Formula; Case; Method; Remark; Common logarithm of the forward reaction rate coefficient (per second, from the adsorbed state) at 250 °C
clean (110) surface of tungsten; "reaction [C5H4N]* + Hf(NEtMe)4 → NEtMe* + [C5H4N]Hf(NEtMe)3* (Hf(NEtMe)4 = tetrakis(ethylmethylamido)hafnium) at a full inhibitor layer of pyridine (bound by pyridine → C5H4N* + ½ H2; 4.7 per nm²), 10 Pa gas pressure, 1.48 nm² cell"; transition-state theory on optB88-vdW//r2SCAN+rVV10; "not checked against measurements; a structure isn't fully relaxed; from a constrained structure, not a true saddle; with estimated vibrations"; -55.1